marcasite-type NiSb₂, -0.5% biaxial strain in the (010) plane; DFT (PBE); density of states within about 0.2 eV of the Fermi level 0.431 states/eV per atom; energy relative to the unstrained cell 0.613 meV/atom; mean in-plane stress, positive in tension -0.896 GPa
Au1 Co1 Sn2 (Imm2, No. 44); PET-OMat-S (machine-learned potential); energy of formation -0.10 eV per atom
Hf2 O8 Ti1 Zr1 (I4̄, No. 82); DFT (PBEsol); mean electron mass 2.90 electron masses
Au6 Pd1 Pt1 (P4/mmm, No. 123), -2.4% biaxial strain in the (001) plane; EAM (force field); volume 16.3 Å³ per atom